Calculated properties

At the rev-vdW-DF2 level, Al(CH2CHCH2)(N(CH3)2)/CoAl(110) (Al/Co termination) shows a shortest Al–Co bond length between adsorbate and surface of 2.24 Å, a nearest-neighbor distance from adsorbate Al to surface Al of 2.83 Å, a shortest C–Co bond length between adsorbate and surface of 2.07 Å, a shortest C–Al bond length between adsorbate and surface of 2.34 Å, a shortest H–Co bond length between adsorbate and surface of 1.77 Å and a shortest N–Al bond length between adsorbate and surface of 2.12 Å.
At the r2SCAN+rVV10 level, AlMe3 adsorbed on bare CoSi2(111), ending in a Si-Co-Si trilayer (coverage 0.91 × 10¹⁴ cm⁻², molecular state) (remark: at best metastable, as a reacted form is lower in r2SCAN+rVV10) shows a shortest bond from adsorbate Al to surface Co of 2.67 Å, a shortest bond from adsorbate Al to surface Si of 2.54 Å, a shortest bond from adsorbate C to surface Co of 2.14 Å, a maximum adsorption-induced Al–C bond length change of 0.254 Å and a maximum adsorption-induced C–H bond length change of 0.021 Å.